PBEsol run on F6 Na1 Sb1 (Fm-3m, no. 225), +3% uniaxial strain along [111] (remark: without LO-TO splitting) finished: top optical phonon = 626 cm-1
HSE06@PBE run on ordered Ga0.5Al0.5N (P4/mmm, no. 123), -1.2% biaxial strain in the (001) plane finished: computed band gap = 2.42 eV
MEAM (force field) run on ω-Ti, at 8 GPa finished: lowest optical phonon at the zone centre (negative if imaginary) = 61.73 cm⁻¹
GW (G0W0 from PBEsol) run on rutile ZnF2 (P42/mnm), at 16 GPa finished: computed band gap = 7.41 eV; vs experiment: ZnF2 (P42/mnm) at ambient pressure: band gap = 7.0 eV
PBEsol run on Al1 B3 P4 (P3m1, no. 156) finished: density = 2.833 g/cm³, mean distance to the nearest neighbour = 2.013 Å, lattice constant a = 3.304 Å, lattice constant c = 11.36 Å, mean distance from the B site to its 4 nearest neighbours = 2.002 Å
PBEsol run on Fe4 Nb3 Sb4 V1 (P-43m, no. 215) finished: density = 8.617 g/cm³, mean distance to the nearest neighbour = 2.525 Å, lattice constant a = 5.852 Å, mean distance from Nb to its 4 nearest neighbours = 2.543 Å, mean distance from V to its 4 nearest neighbours = 2.508 Å
HSE06 run on Fe3 Nb4 Ru1 Sb4 (P-43m, no. 215) finished: computed band gap = 1.13 eV
PBE run on rutile SnO2 (P42/mnm), +2.25% biaxial strain in the (001) plane finished: mean electron mass = 0.16 m_e; vs experiment: unstrained SnO2 (P42/mnm): electron mass = 0.3 m_e (density-of-states)